1. bare Ru(0001) slab, reaction AlMe3 → C3H8Al* + H* (by C-H scission; AlMe3 = trimethylaluminium) at a full inhibitor layer of butanethiol (bound by BuSH → C4H9S* + ½ H2; 5.7 per nm²), 1.57 nm² cell: rev-vdW-DF2//r²SCAN+rVV10 (remark: not checked against measurements; other bonds change too; the inhibitors move aside, over an unknown barrier) ΔE_rxn (separated reactants → adsorbed products) 0.47 eV
2. H-transfer step from adsorbed CH₃CH(CH₃)OH to the Ni(111) surface, CH₃CH(CH₃)OH* → CH₃CH(CH₃)O* + H*: RPBE//rev-vdW-DF2 (remark: not checked against measurements) reaction energy with each species adsorbed separately -0.32 eV
3. bare Co(0001), reaction EtOH → OEt* + H* (by O-H scission; EtOH = ethanol), 0.84 nm² cell: RPBE//r²SCAN+rVV10 (remark: not checked against measurements) ΔE_rxn (separated reactants → adsorbed products) -0.36 eV
4. bare Mo(110) slab, reaction C3H9Si* + H2 → C3H10Si + H* at a full inhibitor layer of chlorotrimethylsilane (bound by SiMe3Cl → SiC3H9* + Cl*; 2.0 per nm²), 1.54 nm² cell: rev-vdW-DF2//r²SCAN+rVV10 (remark: r2SCAN+rVV10 missed its lab check on layers' densities and losses) overall energy change of reaction from isolated reactants to isolated products 0.42 eV
5. TiN(100) (clean surface), reaction MoO2Cl2 → MoO2Cl* + Cl* at a full inhibitor layer of benzotriazole (bound by benzotriazole → C6H4N3* + ½ H2; 5.0 per nm²), 1.78 nm² cell: rev-vdW-DF2//r²SCAN+rVV10 (remark: not checked against measurements) ΔE_rxn (separated reactants → adsorbed products) 0.90 eV
6. 4H-polytype SiC, (000-1) surface with bilayer steps, remaining dangling bonds terminated by H, reaction Cl* + H* → HCl(g) (recombinative desorption) at an atom of a step's edge and a top atom bonded to it (Si-Cl and C-H), 2.62 nm² cell: rev-vdW-DF2//r²SCAN+rVV10 (remark: not checked against measurements) energy change of reaction, final state = separated products 3.74 eV, reaction energy to the adsorbed products, before desorption 3.42 eV, desorption energy E_des (gaseous product) 0.32 eV
7. otherwise clean Si(001)-2×1, reaction SiH2* → SiH* + H* (decomposition of an adsorbed fragment; the group's H moves to a surface Si atom that is bonded to its site) bridging neighbouring atoms of two dimers in one row (Ge and Ge), 2.36 nm² cell: HSE06-D3(BJ)//r²SCAN+rVV10 (remark: not checked against measurements) reaction energy for forming the product at the most favourable site found -0.46 eV
8. dissociation of Ta(NH₃)F* into Ta(NH₂)F* and H* on N-terminated ε-TaN(10-11): r²SCAN+rVV10//rev-vdW-DF2 (remark: this method puts whole depositions too far uphill) reaction energy with each species adsorbed separately -1.63 eV
9. amorphous SiO₂ film surface with an areal OH density of 4.1/nm², reaction MoF6 → MoF5* + F* at a full inhibitor layer of trimethoxy(propyl)silane (bound by Si(nPr)(OMe)3 + H* → SiC5H13O2* + CH4O; 2.8 per nm²), less one molecule per cell,, 1.45 nm² cell: rev-vdW-DF2//r²SCAN+rVV10 (remark: not checked against measurements; a product has no bond to the surface, and might desorb; one patch of a glass that a learned potential made; the slab has a lower form) ΔE_rxn (separated reactants → adsorbed products) -1.12 eV
10. amorphous HfO₂ film surface with an areal OH density of 6.7/nm², reaction O-H* + Hf(MeCp)2Me(OMe) → O-Hf(MeCp)2(OMe)* + CH4 (Hf(MeCp)2Me(OMe) = methoxo(methyl)bis(methylcyclopentadienyl)hafnium) at a full inhibitor layer of butylphosphonic acid (bound by BuPO3H2 + OH* → PC4H10O3* + H2O; 3.3 per nm²), 1.19 nm² cell: HSE06-D3(BJ)//r²SCAN+rVV10 (remark: not checked against measurements; a spectator ligand has slipped on or left its metal; one patch of a glass that a learned potential made; the separated products may be too high) overall energy change of reaction from isolated reactants to isolated products -0.15 eV
11. Rh(211): cyclo[C(CCHO)CCHCHCH]* → cyclo[C(CCO)CCHCHCH]* + H*: r²SCAN+rVV10//rev-vdW-DF2 (remark: not checked against measurements; the slab's lower magnetic state isn't used) reaction energy with each species adsorbed separately -0.04 eV
12. the reaction AlHI2* → AlHI* + I* on Al-terminated γ-TiAl(110): rev-vdW-DF2 (remark: this method puts whole depositions too far uphill) reaction energy with each species adsorbed separately 0.21 eV
13. dissociation of adsorbed Rh(CH₂CHCH₂)₃ into adsorbed Rh(CH₂CHCH₂)₂(CH₂CHCH) and H on the Al/Rh-terminated RhAl(110) surface: RPBE//rev-vdW-DF2 (remark: this method puts whole depositions too far uphill) reaction energy with each species adsorbed separately -0.46 eV
14. the reaction cyclo[CH(SiH3)CHCHCHCH]* → (Cp)* + SiH3* on Si-terminated TaSi2(10-12): r²SCAN+rVV10//rev-vdW-DF2 (remark: not checked against measurements; an adsorbed state has a lower form, perhaps behind a barrier) reaction energy with each species adsorbed separately -0.60 eV
15. splitting of chemisorbed CH₃C(CH₂)NH₂ into adsorbed CH₂C(CH₂)NH₂ and a hydrogen adatom on Al-terminated θ-CuAl₂(001): r²SCAN+rVV10//rev-vdW-DF2 (remark: not checked against measurements) reaction energy with each species adsorbed separately 0.88 eV
16. reaction SiH4* + Cl* → SiH3* + HCl* on Ni/Si-terminated NiSi(010) (axes b < a < c): r²SCAN+rVV10//rev-vdW-DF2 (remark: not checked against measurements; a pose with a barely broken bond is lower) reaction energy with each species adsorbed separately 1.17 eV
17. the reaction SiCl2F2* → SiClF2* + Cl* on Co/Si-terminated CoSi(100): optB88-vdW//rev-vdW-DF2 (remark: not checked against measurements; an adsorbed state has a lower form, perhaps behind a barrier) reaction energy with each species adsorbed separately -1.07 eV
18. β-Si₃N₄(0001) with 6.0 × 10¹⁴ cm⁻² OH and 6.0 × 10¹⁴ cm⁻² NH, reaction O-H* + Ru(tmm)(CO)3 → O-Ru(CO)3(tmm·H)* (Ru(tmm)(CO)3 = tricarbonyl(trimethylenemethane)ruthenium) at a full inhibitor layer of (dimethylamino)trimethylsilane (bound by SiMe3(NMe2) + H* → SiC3H9* + C2H7N; 2.0 per nm²), 1.50 nm² cell: optB88-vdW//r²SCAN+rVV10 (remark: not checked against measurements; the slab has a lower form) ΔE_rxn (separated reactants → adsorbed products) 1.55 eV
19. CH₃NCCH₂* → CH₃N* + CH₂C* step on ruthenium/silicon-terminated CsCl-type RuSi(110): optB88-vdW//rev-vdW-DF2 (remark: not checked against measurements) reaction energy with each species adsorbed separately -0.49 eV
20. hydrogenated amorphous silicon carbonitride (SiCN:H) with 21% H (modelled as Si46N32C26H28), reaction Si-H + HF → Si-F + H2 of one molecule with one Si-H bond, at one 1.48 Å bond picked for a low product, with the attacked Si bonded to 1 H and 3 N, and the leaving H to 1 Si: r²SCAN+rVV10 (remark: this method missed its lab check on reaction energies; the glass is a bond-switching model; this glass's gap and easiest reactions may be those of defects) energy of reaction (referenced to the free gas and pristine glass, with the byproduct desorbed to the gas phase, negative when favorable) -1.59 eV
21. I atom transfer from adsorbed SiHI₂ to the Si-terminated NbSi₂(10-12) surface, leaving SiHI*: optB88-vdW//rev-vdW-DF2 (remark: not checked against measurements) reaction energy with each species adsorbed separately -0.69 eV
22. bare Cu(100), reaction Hf(NEtMe)4 → Hf(NEtMe)3* + NEtMe* (Hf(NEtMe)4 = tetrakis(ethylmethylamido)hafnium), 1.01 nm² cell: RPBE//r²SCAN+rVV10 (remark: not checked against measurements) adsorbed-product state energy with respect to the isolated reactants (with annealing of the surface) 1.57 eV
23. model native oxide of W: a-WO₃, 4.1 OH nm⁻², reaction HfCp2Me2 → Hf(C5H5)2Me* + Me* (HfCp2Me2 = bis(cyclopentadienyl)dimethylhafnium), 1.46 nm² cell: optB88-vdW//r²SCAN+rVV10 (remark: not checked against measurements; one patch of a glass that a learned potential made) ΔE_rxn (separated reactants → adsorbed products) -1.78 eV
24. H-covered Ge(001)-2×1, reaction H* + H* → H2(g) (recombinative desorption; both atoms leave one Ge atom) with both atoms from the first of two neighbouring top atoms that aren't dimerised (GeH-H and SnH-H), 2.56 nm² cell: HSE06-D3(BJ)//r²SCAN+rVV10 (remark: not checked against measurements) energy change of reaction, final state = separated products 0.72 eV, reaction energy to the adsorbed products, before desorption 0.88 eV